First-principles data

[PET-MAD-S 1.6+D3(BJ) (machine-learned potential)] InGaSSe (P-3m1), +2.4% biaxial strain in the (0001) plane: volume = 26.1 Å³/atom